Q: What does PBE0-D3(BJ)/SMD//B3LYP-D4 give for the aqueous cleavage of the Si-O bond of SiF3-OAl(OH)3⁻ (a cluster model of a silicate of Al) by acid hydrolysis with H3O⁺ (3 further explicit waters, etchant at 1 mol/L, associative path) (remark: this method missed its lab check; includes the metal's uptake of water; the metal may hold too few waters; forms with a further bridge, which can be much lower, were left out)?
A: The product-complex free energy at 25 °C, referenced to the free reactants is 5.8 kJ mol⁻¹.

Task: estimate the LC-ωPBE-D3(BJ)/SMD//B3LYP-D4 result for the attack of aqueous OH⁻ that breaks the Si–Si bond of the Si cluster model SiF3-SiF3 (3 additional explicit H₂O, etchant at 1 mol L⁻¹, associative reaction path) (remark: this method missed its lab check).
Answer: product-complex free energy at 25 °C, referenced to the free reactants -202.7 kJ mol⁻¹